We ran r2SCAN meta-GGA on triclinic Bi10SiF6 [P-1, #2] and found that its heat of formation is -1.3 eV/atom.

When hexagonal Os2TiAl(10-11) surface [P63/mmc, #194] is calculated with r2SCAN meta-GGA, the electron work function is 4.2 eV.

When monoclinic Pt3Te26 [C2/m, #12] (wavelength: 633, thickness: 10) is calculated with r2SCAN, from the optical spectrum, the Drude plasma frequency is 3.82 eV.

When monoclinic SrLu3AlSiO9 [P21/c, #14] is calculated with r2SCAN meta-GGA, the average volume per atom is 13 A^3/atom.

We ran r2SCAN meta-GGA on Fe3Pt [P4/mmm] and found that its heat of formation is -0.2 eV/atom.

When cubic RaHfO3 [Pm-3m, #221] is calculated with DD-r2SCANH with spin-orbit coupling, the computed energy gap is 5.9 eV.

We ran r2SCAN meta-GGA on SrTe2 [Pa-3] and found that its bulk modulus is 27 GPa.

We ran perturbation theory (r2SCAN) on sulvanite-type Cu3TaSe4 [P-43m] (temperature: 900, bands: hse06, carriers: electrons, doping: 19) and found that its high-frequency dielectric constant used as input to AMSET is 6.6.